With r2SCAN, we obtain for Sr2AuZn3Ge4 (P-4m2) an unscreened Drude ħω_p of 4.26 eV, a minimum Drude plasma frequency over polarization directions of 3.41 eV, a lowest bulk plasmon energy of 13.48 eV, a solar absorptivity of the opaque material of 41 %, a fraction of daylight transmitted by a 10-nm-thick film of 27 % and a spectral extent of optical hyperbolicity of 0.31 eV. Calculations on FePd2Pt (P4/mmm, no. 123) with r2SCAN yield an unscreened Drude ħω_p of 6.70 eV, a minimum Drude plasma frequency over polarization directions of 4.64 eV, a lowest bulk plasmon energy of 23.58 eV, a localised surface plasmon Q factor (−ε1/ε2) for 633 nm light of 0.58, a solar absorptivity of the opaque material of 28 % and a fraction of daylight transmitted by a 10-nm-thick film of 18 %. With r2SCAN, we obtain for Sc3CuAu2Zn3 (P-62m) an unscreened Drude ħω_p of 4.68 eV, a minimum Drude plasma frequency over polarization directions of 3.90 eV, a lowest bulk plasmon energy of 12.36 eV, a localised surface plasmon Q factor (−ε1/ε2) for 633 nm light of 0.35, a solar absorptivity of the opaque material of 37 % and a fraction of daylight transmitted by a 10-nm-thick film of 26 %. Calculations on Ti3NbRu4 (Pmmm, no. 47) with r2SCAN yield an unscreened Drude ħω_p of 4.43 eV, a minimum Drude plasma frequency over polarization directions of 3.88 eV, a lowest bulk plasmon energy of 10.79 eV, a solar absorptivity of the opaque material of 43 %, a fraction of daylight transmitted by a 10-nm-thick film of 11 % and a spectral extent of optical hyperbolicity of 0.00 eV.